DFT results

(0001) face of beta-Si3N4 bearing 6.0 NH2 and 6.0 NH species per square nanometre, N atom (in Cl4H5HfN3Ta; bonded to 2 H, Ta and Hf) of the adsorbed product of the step Hf-N-H* + TaCl5 → Hf-N-TaCl4* + HCl (earlier: HfCl4 binds at N-H and loses Cl as HCl, then NH3 replaces the grafted group's Cl with NH2, releasing HCl (three times)), adsorption density 0.67 nm⁻² / r²SCAN ΔSCF on r²SCAN+rVV10 geometries (remark: not checked against measurements; the product may have lower forms) / core-level N 1s binding-energy shift (relative to N bonded to 3 H in gaseous NH3): -3.80 eV / initial-state part of the N 1s shift (relative to N bonded to 3 H in gaseous NH3): -1.03 eV / final-state (screening) part of the N 1s shift (relative to N bonded to 3 H in gaseous NH3): -2.77 eV
Gd-doped polar orthorhombic ZrO2 (Pca2₁) with Gd on 6.25% of cation sites and charge-compensating vacancies on 1.56% of O sites, biaxially strained (+2%) (001) film, one Zr30Gd2O63 special quasi-random supercell, monodomain state, direction 1 the long axis and direction 3 the polar axis, with P measured from fluorite / r²SCAN+rVV10 / clamped-ion piezoelectric constant e33: 0.56 C/m² / internal-strain part of the piezoelectric constant e33: -2.46 C/m² / clamped-ion elastic constant C33: 399 GPa
Si–Si bond oxidation in SiH2(OH)-SiH2F (Si cluster model) by aqueous HO2⁻, 3 extra explicit H2O, [etchant] = 1 M, multistep oxidation pathway / ωB97M-V/C-PCM//B3LYP-D4 (remark: this method missed its lab check) / Gibbs energy of the reactant complex relative to the separated reactants (25 °C): -27.9 kJ/mol / Gibbs energy of the first transition state relative to the separated reactants (Si-O forms and 2 H transfers, 25 °C): -3.8 kJ/mol / Gibbs energy of the intermediate relative to the separated reactants (with the bond whole, 25 °C): -46.1 kJ/mol / Gibbs energy of the second transition state relative to the separated reactants (Si-O forms, Si-Si breaks, O-O breaks and 3 H transfers, 25 °C): -19.1 kJ/mol / Gibbs energy of the product complex relative to the separated reactants (25 °C): -613.1 kJ/mol
Pt2In3 in P-3m1 / r2SCAN meta-GGA / lattice constant a: 4.569 Å / lattice constant c: 5.566 Å; vs measured: a = 4.53, c = 5.51 Å (D5_13)
gas-phase dissociative ionization e⁻ + Ru(iPrCp)2 → Ru(iPrCp)⁺ + iPrCp + 2 e⁻ / ωB97M-V//ωB97X-D3(BJ) (remark: not checked against measurements) / thermochemical threshold energy at 0 K: 11.47 eV
polar orthorhombic (Pca21) Hf0.5Zr0.5O2 with Sc on 12.5% of the cation sites and compensating vacancies on 3.12% of the O sites, stress-free, one quasi-random Hf14Zr14Sc4O62 cell, single domain, axis 1 the long one and 3 along the polarization as counted from fluorite / DFT-LDA (remark: not checked against measurements; the polar phase is strongly distorted) / elastic constant C11: 360 GPa / elastic constant C22: 420 GPa / elastic constant C33: 423 GPa / elastic constant C23: 144 GPa / elastic constant C13: 119 GPa / elastic constant C12: 149 GPa
amorphous multicomponent oxide with In, Ga and Zn cations in a mole ratio of 1:2:1, Ga atom (bonded to 4 O at 1.79 to 1.91 Å) (the lower in coupling of 2 such), pristine structure from quench run 4 / HSE06 on r²SCAN geometries (remark: such values missed their lab check; a learned potential made the glass; the sign means little, as η is near 1) / quadrupole coupling C_Q of ⁷¹Ga: -29.3 MHz
a Si dangling bond (backed by three Si) near the interface of HfSiO4 on Si(001), 0.5 Å into the Si from interface 2, the lower (001) face of Si against HfSiO4, total charge +1, reaction: Si-H + H on an anion → bare Si + H2 / r2SCAN meta-GGA (remark: one path at one site in one model; the H2 is bound to the site; the reactants have a lower arrangement; the same calculation in HSE06 missed its lab check) / forward barrier: 1.08 eV
gas-phase dissociative electron attachment e⁻ + SnMe3Ph → SnMe3⁻ + Ph / r²SCAN-D4//ωB97X-D3(BJ) (remark: not checked against measurements) / thermochemical threshold energy at 0 K: 1.58 eV
Mg-doped polar orthorhombic ZrO2 (Pca2₁) with Mg on 3.12% of cation sites and charge-compensating vacancies on 1.56% of O sites, (001) thin film, in-plane biaxial strain 0%, one Zr31MgO63 quasirandom supercell, homogeneous ferroelectric switching with the path passing through the tetragonal polymorph / r²SCAN+rVV10 (remark: this method missed its lab check; real films switch at far lower fields) / intrinsic coercive field from the path's steepest slope (forward): 8.7 MV/cm / intrinsic coercive field from the path's steepest slope (backward): 7.0 MV/cm
bare W(110), reaction C4H11OSi* + H2O → SiMe3(OMe) + OH* at a full inhibitor layer of methoxytrimethylsilane (bound by SiMe3(OMe) → SiC4H11O* + ½ H2; 2.7 per nm²), 1.48 nm² cell / r²SCAN+rVV10 (remark: some of the layer's molecules broke further as it was packed) / H-C distance at the transition state (a bond that the reaction forms): 1.41 Å / O-H distance at the transition state (a bond that the reaction breaks): 1.20 Å / C-W distance at the transition state (a bond that the reaction breaks, shorter of two): 2.39 Å / C-W distance at the transition state (a bond that the reaction breaks, longer of two): 3.55 Å / O-W distance at the transition state (a bond that the reaction breaks): 2.36 Å / lower bound on the transition state's imaginary frequency: 1137 cm-1
interstitial H in amorphous In-Zn oxide (In:Zn = 1:1), charge -1, with H bonded to In at 1.95 Å, In at 1.96 Å, and 2.40 Å from the nearest O / r2SCAN meta-GGA (remark: a learned potential made the glass; this method's wavenumbers just missed their lab check) / highest harmonic wavenumber of H: 1177 cm-1 / Bader charge of H: -0.44 e
Zn/Zr co-substituted wurtzite Al0.75Sc0.25N with cation-site fractions of 2.08% Zn and 2.08% Zr, fully relaxed Al34Sc12ZrZnN48 supercell, one special quasi-random structure / DFT-LDA / static permittivity perpendicular to c (at fixed strain): 9.67 / static permittivity along c (at fixed strain): 12.98
dissociation of adsorbed Nb(CH3)Cl2 into adsorbed NbCl2 and CH3 on the Si-terminated NbSi2(10-12) surface / optB88-vdW//rev-vdW-DF2 (remark: the same calculation in rev-vdW-DF2 missed its lab check; the surface itself rearranges) / activation barrier from the adsorbed reactant: 0.72 eV
wurtzite ZnO in P63mc, complex of the Zn self-interstitial and a N-for-O substitution, charge +1, atom: N with 5 Zn at 1.94 to 2.03 Å, part of the defect / HSE06 ΔSCF on r²SCAN geometries (remark: such values missed their lab check) / core-level N 1s binding-energy shift (relative to N on O's site at charge -1): 1.94 eV
wurtzite AlN with Sc on 25% of the cation sites, (0001) film at +2% biaxial strain, one quasi-random Al36Sc12N48 cell, lowest unconstrained path found for polarization reversal in 48 formula units / r²SCAN+rVV10 (remark: not checked against measurements) / switching barrier: 64.4 meV per formula unit